First-principles data

According to r2SCAN, pyrochlore Yb₂Ti₂O₇ has a magnitude of m_s(Yb) with SOC of 0.83 Bohr magnetons and a total spin magnetic moment with spin-orbit coupling of 1.84 μB per formula unit.

At the r2SCAN level, Pd6AlGe in P4/mmm shows a density of states at the Fermi energy of 0.69 per eV per atom.

At the HSE06 level, BiCu2O2(AsO4) in Pnma shows a computed direct band gap of 3.59 eV and a computed band gap including spin-orbit coupling of 3.57 eV.

According to r2SCAN, Sr3Au2Ge4 in C2/m has a volume-normalized absorption cross section of a small nanosphere in water (400–700 nm) of 14 μm²/μm³ and a volume-normalized absorption cross section of a small nanosphere in water (700–1350 nm) of 6.3 μm²/μm³.

At the r2SCAN level, Rh2ZnIn in Fm-3m shows a cell volume per atom of 14.9 Å^3/atom.

According to r2SCAN, rhombohedral Hf₂MnFe₃ in #166 has a cell volume per atom of 14.6 Å^3/atom.

According to r2SCAN shifted to the HSE06 gap, triclinic Ca₄MnN₄ in #2 has a computed optical absorption onset relative to E_g of 0.06 eV, a direct-transition absorption onset at α = 10 × 10⁴ cm⁻¹ of 2.06 eV, an α at 589 nm (direct transitions only) of 16 per μm and a photovoltaic efficiency limit of a 0.5 μm film from direct optical transitions of 31.7 %.

According to r2SCAN, hexagonal Y₃Ni₂PdAl₃ in #189 has a computed bandgap energy of 0.00 eV.

At the r2SCAN level, LiNbTeO6 in R3 shows a formation energy relative to the convex hull of 0.0 meV/atom, a cohesion energy of 5.03 eV atom⁻¹, a density of 5.26 g cm⁻³ and a formation energy per atom including spin-orbit coupling of -1.989 eV atom⁻¹.

According to r2SCAN+rVV10, orthorhombic Cs₂HgBr₃Cl in #71 has an effective electron mass in the b direction of 0.46 m_e, an electron effective mass along a of 0.52 m_e and a m_e* along c of 0.80 m_e.

According to r2SCAN, tetragonal Ba₂YCu₂InO₇ in #123 has a computed bandgap energy of 0.40 eV.

At the r2SCAN+rVV10 level, Rb2AgPSe4 in P-1 shows an average QTAIM atomic volume of Rb of 29.1 Å3, an average QTAIM atomic volume of Ag of 23.2 Å3, an average QTAIM atomic volume of P of 15.0 Å3 and an average QTAIM atomic volume of Se of 35.8 Å3.

According to r2SCAN, tetragonal La₂CuZnAs₂O₂ in #115 (remark: metallic, and in good metals electrons carry most of the heat) has a bulk/shear modulus ratio of 1.95, a speed of sound (longitudinal) of 4.44 km s⁻¹, a shear-wave speed c_s of 2.45 km s⁻¹, an average sound velocity of 2.73 km s⁻¹, a Debye temperature θ_D of 307 K and a minimum lattice thermal conductivity κ_min of 0.74 W/m-K.

According to r2SCAN, cubic YMgAuZn in #216 has a number of 4d electrons per yttrium atom in filled states of 2.9, a mean energy of the filled yttrium 4d states measured from the Fermi level of -2.10 eV, a number of 5d electrons per gold atom in filled states of 9.6, a mean energy of the filled gold 5d states measured from the Fermi level of -4.86 eV, a number of 3d electrons per zinc atom in filled states of 10 and a mean energy of the filled zinc 3d states measured from the Fermi level of -7.37 eV.

At the r2SCAN+rVV10 level, triclinic C₁₄H₁₆MgN₂O₁₂ in #2 shows a m_e* at 6° from the (010) plane normal of 14 m_e.

According to r2SCAN, CaCuGa in C2/m has an average QTAIM atomic volume of Ca of 14.1 Å3, an average QTAIM atomic volume of Cu of 21.1 Å3 and an average QTAIM atomic volume of Ga of 23.4 Å3.

At the r2SCAN level, hexagonal Ba₃Ru₂TaO₉ in #194 shows a density of states at the Fermi energy of 0.24 per eV per atom.

According to r2SCAN, MnPd4Cu2Te in R-3m has a partial DOS of Mn 3d states at E_F per eV and Mn atom of 0.17, a partial DOS of Pd 4d states at E_F per eV and Pd atom of 0.26, a partial DOS of Cu 3d states at E_F per eV and Cu atom of 0.12, a partial DOS of Te 5s states at E_F per eV and Te atom of 0.053 and a partial DOS of Te 5p states at E_F per eV and Te atom of 0.45.

At the r2SCAN level, orthorhombic Ba₄PtGa₃ in #25 shows a mean Bader charge on barium atoms of 1.08 e, a mean Bader charge on platinum atoms of -1.67 e and a mean Bader charge on gallium atoms of -0.89 e.

At the r2SCAN level, monoclinic Ca₃Au₂Al₄ in #12 shows a real part of the dielectric function at 633 nm of -7.6 and an imaginary part of the dielectric function at 633 nm of 18.

At the r2SCAN level, tetragonal ZnInGaS₄ in #82 shows an electron density-of-states effective mass of 0.24 m_e, a N_c at 300 K of 3e+18 cm⁻³, a gap to the next-higher conduction band of 1.29 eV, a hole effective mass m_h* of 1.2 m_e, a density-of-states mass m_d* for holes of 3.8 m_e and an effective valence band density of states (300 K) of 1.9e+20 cm⁻³.

According to r2SCAN, monoclinic Y₃Rh₇P₄ in #12 has an elastic modulus c11 of 289 GPa, an elastic modulus c12 of 131 GPa, an elastic modulus c13 of 119 GPa, an elastic modulus c22 of 257 GPa, an elastic modulus c23 of 129 GPa and an elastic modulus c33 of 274 GPa.

At the r2SCAN level, TaRhIrGa in I-4m2 shows an elastic modulus c11 of 332 GPa, an elastic modulus c12 of 240 GPa, an elastic modulus c13 of 193 GPa, an elastic modulus c33 of 435 GPa, an elastic modulus c44 of 85.7 GPa and an elastic modulus c66 of 189 GPa.

At the r2SCAN+rVV10 level, monoclinic BeSb₂ in #15 shows an elastic modulus c46 of -0.1 GPa.